crystal, space group, case, theory, remark, result
Ti12Hf3In, Imm2, -, PET-OMat-S (machine-learned potential), -, shear modulus (Hill average) 31.17 GPa; Young's modulus (Hill average) 84.51 GPa; highest zone-centre vibration of the computed cell 231.1 cm⁻¹; energy of mixing from Ti3In and Ti3Hf in the P63/mmc structure 25.23 meV/atom; Poisson's ratio (Hill average) 0.356; longitudinal speed of sound in a polycrystal 4.515 km/s
Nb3S4, P63/m, -, DFT-PBEsol, -, density of states within about 0.4 eV of the Fermi level 0.404 states/eV per atom
Sr2NiH5, I4mm, "neutral Sr self-interstitial, 32-atom host supercell", DFT-r2SCAN, -, spin polarisation near the Fermi level -35.92 %; largest spin moment on one atom 0.491 μB
Zn2HfSiO6, R3, -, DFT-HSE06, -, formation energy -2.5 eV per atom
MgPt4NiPd3, Fmm2, -, MACE-MPA-0 (machine-learned potential), -, shear modulus (Hill average) 66.04 GPa; Young's modulus (Hill average) 176.5 GPa; highest zone-centre vibration of the computed cell 292.7 cm⁻¹; energy of mixing from MgPt4Pd4 and MgPt4Ni4 in the I4/mmm structure 2.867 meV/atom; Poisson's ratio (Hill average) 0.336; longitudinal speed of sound in a polycrystal 4.295 km/s
glaserite-type Rb3NaRu2O8, -, "neutral Rb self-interstitial, 28-atom supercell, elemental reference states", DFT-r2SCAN, -, formation energy 2.0 eV
Co3CuAu5In6, Cm, well-separated dopants, DFT-HSE06, doubtful: it includes the strain energy of another functional's geometry, interaction energy of the pair (negative for attraction) -0.781 eV
BaIn6Ga2, P4/mmm, -, DFT-r2SCAN, -, volume 26 Å³ per atom
CoNi2Te2, Ibam, -, PBEsol+DMFT, -, largest lasting moment of a d shell in the paramagnet 0.148 μB; largest instantaneous moment of a d shell 1.395 μB; mass enhancement of the quasiparticles 1.499
Rh3Ni4, -, "(001)-oriented slab, around 12 Å thick, {100} surface in the parent cubic setting", DFT-HSE06, doubtful, work function 4.8 eV
Ta6AlGe, Pm-3, -, TM, -, density of states within about 0.4 eV of the Fermi level 1.057 states/eV per atom
ScIrAl2(001) slab, Cmcm, 10.5 Å slab, DFT (LDA), -, work function 4.0 eV
V7Al, R-3m, "Tl incorporated on the Al sublattice, sublattice concentration 1/4", DFT-PBEsol, -, density of states within about 0.4 eV of the Fermi level 1.261 states/eV per atom
Pt3Cu7(010) slab, C2/m, 7.5 Å slab, PET-OMat-S (machine-learned potential), -, surface energy 1.7 J/m²
ZrSn2S4Se2, C2/m, -, r2SCAN+D3(BJ), -, hole mass (harmonic mean over directions) 0.496 m_e
Nb10Ge7(11-20) slab, P-31m, 7.8 Å slab, DFT-HSE06, -, calculated band gap 0.0 eV
Fe7Al4Ge6, Im-3m, -, DFT-r2SCAN, doubtful, density of states within about 0.4 eV of the Fermi level 0.407 states/eV per atom; spin polarisation near the Fermi level -57.77 %; largest spin moment on one atom 1.952 μB
VPt2Pd, P4/mmm, "neutral Pd vacancy, 32-atom cell", HSE03, -, density of states within about 0.4 eV of the Fermi level 0.571 states/eV per atom; spin polarisation near the Fermi level 37.25 %; net spin moment of the cell 12.07 μB; largest spin moment on one atom 2.040 μB
Ga5AlN4P2, R3, "B incorporated on the Ga sublattice (next to 4 N), sublattice concentration 1/10", DFT-r2SCAN, -, calculated widest gap near the Fermi level 1.009 eV; calculated gap between filled and empty levels 1.009 eV
BaMg2Si2, I4/mmm, -, r2SCAN+SOC, -, density of states within about 0.4 eV of the Fermi level 0.235 states/eV per atom
Bi2SSe2(010) slab, Pnma, 4.1 Å slab, HSE12, -, electron affinity 4.0 eV
La2Pt3InGe4, P-4m2, -, DFT-HSE06, -, density of states within about 0.4 eV of the Fermi level 0.276 states/eV per atom
ZrAuCu, I4mm, -, DFT-HSE06, doubtful: it includes the strain energy of another functional's geometry, formation energy -0.4 eV per atom
Mg2Y3Sc(101) slab, P4/mmm, 10.4 Å slab, DFT-HSE06, -, work function 3.3 eV